Calculated properties

At the hybrid DFT (HSE06) level, a (100)-oriented film of AgZn<sub>2</sub>GaS<sub>4</sub> (~11 Å thick ({110} of the parent tetragonal lattice), outermost S replaced by Se) shows a conduction band minimum below the vacuum level of 4.19 eV.
At the r2SCAN+D3(BJ) level, a SrO<sub>3</sub>(100) slab (#41) (17.6 Å slab) shows a conduction band minimum below the vacuum level of 1.47 eV.
At the hybrid DFT (HSE06) level, a neutral Se vacancy (site 1 of 3) in a sheet of InGa5Te3Se3 (36-atom cell) (remark: doubtful) shows a conduction band minimum below the vacuum level of 3.41 eV.
At the HISS level, the (11-20) surface of MgLa2VO6 (R-3) (5.5 Å film) (remark: doubtful: this k-mesh is coarse for a metal) shows a conduction band minimum below the vacuum level of 1.72 eV.